Crystal & Space group & Method & Calculated band gap [eV] \\
\hline
BeSc2P2S & P-6m2 & GW (G0W0 from PBE) & 1.36 \\